crystal & space group & method & atomisation energy per atom calculated with AFQMC [eV atom⁻¹] & ratio of the correlation contribution to the total cohesive energy [%] \\
\hline
MoMg3N4 & I-42m, #121 & AFQMC on cohesion (with the RPA's size correction) & 4.69 & 53.5 \\
RaMg2Sb2 & P-3m1 & AFQMC on cohesion (with the RPA's size correction) & 2.97 & 45 \\
calcite-type ScBO3 & - & AFQMC on cohesion (with the RPA's size correction) & 6.971 & 27 \\
LiNa2P & P6_3/mmc, #194 & AFQMC on cohesion (with the RPA's size correction) & 2.39 & 44.2 \\